First-principles data

Compound	Symmetry	System	Functional	Remark	Relative energy E_rel (reference: R-3m ordering) [meV/atom]
GeBiTe2	R-3m	ordered, space group P2/m, 50% unlike pairs	PET-OMAD-S (machine-learned potential)	-	0.062
AlCu intermetallic	Imma	-	PET-MAD-S 1.6 (machine-learned potential)	-	4.203
ordered Ta0.5Nb0.5C	Imma	-	r2SCAN	-	1.779
CoFe intermetallic	Fd-3m	-	MACE-MPA-0 (machine-learned potential)	-	-0.292
ordered Sc0.5In0.5N	P4/mmm	-	PBE	-	35.03
TiNbC2 (titanium niobium carbide)	P4/mmm	-	PET-OMat-S (machine-learned potential)	-	5.926
MgAl intermetallic	P4/mmm	-	PBEsol	doubtful	-33.63
ordered Mg0.5Zn0.5Se	Imma	-	PBEsol	-	-3.245
FeCoSi4 (iron cobalt silicide)	Imma	-	revPBE	doubtful: it includes the strain energy of another functional's geometry	1.939
Zr2CN	Imma	-	LDA	doubtful: it includes the strain energy of another functional's geometry	-1.951
In2CO	Fd-3m	-	LDA	doubtful: it includes the strain energy of another functional's geometry	14.56
ordered TlCl0.5Br0.5	P4/mmm	-	PBEsol	-	6.697
L10 CoNi	P4/mmm	-	MEAM (force field)	-	7.601
Zr2CO	Imma	-	PBEsol	doubtful: it includes the strain energy of another functional's geometry	38.12
ordered Hf0.5Zr0.5H2	Fd-3m	-	PBE	doubtful: it includes the strain energy of another functional's geometry	3.234
ordered Mg0.5Zn0.5O	Fd-3m	-	r2SCAN	-	-0.136
RhCo intermetallic	Fd-3m	-	RPBE	doubtful: it includes the strain energy of another functional's geometry	-4.777
WRu intermetallic	Fd-3m	-	MACE-MPA-0 (machine-learned potential)	-	-5.136
NaBiSe2 (sodium bismuth selenide)	Imma	-	r2SCAN	doubtful: it includes the strain energy of another functional's geometry	63.65
CoCu	Imma	-	WC	doubtful: it includes the strain energy of another functional's geometry	15.61
TlIn	Fd-3m	-	PET-MAD-S 1.6 (machine-learned potential)	-	1.107
Nb2CN	Fd-3m	-	PET-OMat-S (machine-learned potential)	-	0.720
ordered AgCl0.5Br0.5	Imma	-	PET-MAD-S 1.6 (machine-learned potential)	-	2.014